DFT results

crystal & space group & case & method & remark & result \\
\hline
amorphous In$_3$GaZn$_2$O$_8$ with an amorphous Al$_2$O$_3$ overlayer & - & added F atom (bonded to 1 In at 2.11 Å; 2.6 Å into the amorphous In3GaZn2O8 from the interface) at an O vacancy with added F (charge +1; 2.6 Å into the amorphous In3GaZn2O8 from the interface) in a stack & PBEsol ΔSCF on HSE06 geometries & atoms' shifts narrowly missed their lab check; one small model of the interface & F 1s photoelectron binding energy E$_b$ (from the a-In$_3$GaZn$_2$O$_8$ valence-band top, scale anchored to one experimental line) 684.14 eV \\
SiH(OH)⁻ formation through loss of neutral OH in DEA to gaseous SiH(OH)$_2$ & - & - & ωB97M-V//ωB97X-D3(BJ) & not checked against measurements & thermodynamic energy threshold E$_{thr}$ at 0 K 3.58 eV \\
unsupported (112) nanosheet comprising 8 cationic layers of t-Hf$_{0.5}$Zr$_{0.5}$O$_2$ (P42/nmc) & - & clean film at a biaxial strain of -1.5%, Hf planes alternating with Zr planes, indexed to a 3.6 × 3.6 × 5.2 Å bulk cell & one-shot HSE06 on r2SCAN+rVV10 orbitals and geometries & not checked against measurements & surface energy σ (mean of both faces, relative to the equally strained crystal) 1.57 J/m^2; total energy referenced to the zero-strain bulk monoclinic phase (space group P21/c) 576.4 meV per cation; ΔE$_{bulk}$ of the parent crystal at the same strain vs. the strain-free m-phase (P21/c) 139.3 meV per cation \\
isolated neutral Ga–Os diatomic system & - & lowest electronic state found, unrestricted calculation & scalar-relativistic r2SCAN & - & expectation value of the total spin-squared operator S² at r = 1.4 Å 3.77; expectation value of the total spin-squared operator S² at r = 1.5 Å 3.77; expectation value of the total spin-squared operator S² at r = 1.6 Å 3.78; expectation value of the total spin-squared operator S² at r = 1.8 Å 3.78; expectation value of the total spin-squared operator S² at r = 2 Å 3.79; expectation value of the total spin-squared operator S² at r = 2.2 Å 3.79 \\
interstitial H in amorphous In-Ga-O with an In/Ga atomic ratio of 1/2 & - & simulation cell of 180 atoms, sample ID 2, Fermi level at the conduction band bottom, energies vs. ½H$_2$ & HSE06 (relaxed in HSE06) & a learned potential made the glass; the activation energy is too high, to judge by measurements & sum of the lowest formation energy and the long-range migration barrier, charge +1 0.61 eV \\
bare Mo(110) slab & - & tricarbonyl(trimethylenemethane)ruthenium adsorbed on a full inhibitor layer of aniline (bound by aniline → C6H6N* + ½ H2; 2.6 per nm²), less one molecule per cell,, 1.54 nm² slab cell, gas phase at 10 Pa & transition-state theory on rev-vdW-DF2//r2SCAN+rVV10 & not checked against measurements; the adsorbed molecule has taken so much charge that it has all but reacted; with estimated vibrations & log10(θ) at adsorption-desorption equilibrium for the intact molecule, 250 °C, reactions ignored 0.0 \\
monoclinic HfO2 & P21/c & Rh on Hf's site, net spin 1 μB at charge 0 and 0 μB at charge -1 & HSE06 hybrid DFT & such values missed their lab check & emission bandwidth at 0 K for electron capture by a center of charge 0 0.52 eV \\
amorphous phase of InGaZnO$_4$ (3 K/ps quench) & - & H atom (of a hydroxyl; nearest O at 0.980 and 2.28 Å; its O has Zn at 2.13 Å (which has 4 O), In at 2.20 Å (6 O), In at 2.20 Å (5 O)) at an O vacancy holding two H (charge +2; as one H on metal and a hydroxyl; the missing O was bonded to 2 In and 1 Ga; nearest metals Ga at 1.9 Å, In at 2.0 Å, In at 2.3 Å, Ga at 3.3 Å and Zn at 3.6 Å) & HSE06 on r2SCAN geometries & such values missed their lab check, which had only other elements; a learned potential made the glass & ²H quadrupole coupling constant C_Q 0.259 MHz; η$_Q$ 0.04 \\
isolated neutral Ag–Ba diatomic system & - & lowest electronic state found, classical scattering, repulsive part of the potential, vs. center-of-mass energy & scalar-relativistic MP2 & not checked against measurements; less sure, as one determinant describes the pair poorly & elastic momentum-transfer cross section Q$_m$ at 100 eV 5.43 Å²; elastic momentum-transfer cross section Q$_m$ at 300 eV 3.57 Å²; elastic momentum-transfer cross section Q$_m$ at 1000 eV 2.06 Å²; elastic momentum-transfer cross section Q$_m$ at 3000 eV 1.11 Å² \\
Si(110), with one H on each top Si atom, after adsorbing 3.2 H per nm² & - & reaction H(g) → H(surface), 1.25 nm² cell & RPBE//r2SCAN+rVV10 & r2SCAN+rVV10 missed its lab check on metals; a rebuilt layer, which a real surface needn't reach & mean energy of reaction for building up this coverage from zero -2.12 eV \\
clean Cu(111) compared with amorphous SiO$_2$ with an OH density of 4.1 nm⁻² & - & initial uptake of trichloro(cyclopentadienyl)hafnium after the inhibitor aniline (100 Pa; a full layer wherever it stays), precursor pressure of 10 Pa & transition-state theory on rev-vdW-DF2//r2SCAN+rVV10 (no better than guessing on published processes) & this method missed its lab check on sticking probabilities; first steps on ideal surfaces, not a film's selectivity; one patch of a glass that a learned potential made; the limits are for a further step that takes 1 s or no time; the slab has a lower form; this approach missed its lab check on selectivity; uptake on Cu(111) is rough; uptake on SiO2 may be too low & lower limit of log10 of the uptake-rate ratio Cu(111)/SiO$_2$ at 150 °C -7.4; lower limit of log10 of the uptake-rate ratio Cu(111)/SiO$_2$ at 250 °C -8.1; lower limit of log10 of the uptake-rate ratio Cu(111)/SiO$_2$ at 350 °C -8.6; upper estimate of log10 of the uptake rate on Cu(111) relative to SiO$_2$ at 150 °C 2.1; upper estimate of log10 of the uptake rate on Cu(111) relative to SiO$_2$ at 250 °C 2.4; upper estimate of log10 of the uptake rate on Cu(111) relative to SiO$_2$ at 350 °C 2.3 \\
the gas-phase dissociative ionization e⁻ + SeO2Cl2 → SeO2Cl⁺ (rearranged) + Cl + 2 e⁻ & - & - & ωB97M-V//ωB97X-D3(BJ) & not checked against measurements & thermodynamic energy threshold E$_{thr}$ at 0 K 11.56 eV \\